DFT results

At the ωB97X-D3(BJ) level, gaseous TaFCl3 (name: trichlorofluorotantalum) shows a d(Ta–F) of 1.863 Å, a center-to-ligand Ta-Cl separation of 2.280 Å, a Cl-Ta-Cl bond angle (min.) of 102 deg, a largest angle subtended at Ta by two Cl atoms of 124 deg, a minimum bond angle θ(Cl–Ta–F) of 101 deg and a max. bond angle Cl-Ta-F of 129 deg.

According to ωB97X-D3(BJ), the gas-phase formation of TaClF4 and AlCl2F from TaF5 and AlCl3 via ligand exchange has a d(Ta-F) for the reacting bond of reactant 1 of 1.85 Å, a first-reactant Mayer bond order for the Ta–F bond that undergoes reaction of 1.07, an atomic charge of Ta in the first reactant from Hirshfeld population analysis of 1.04 e, a reacting Al-Cl bond distance in reactant 2 of 2.07 Å, a Mayer's bond order for the reacting aluminum-chlorine bond in the second-listed reactant of 1.27 and a Hirshfeld charge of the aluminum atom in the second reactant of 0.54 e.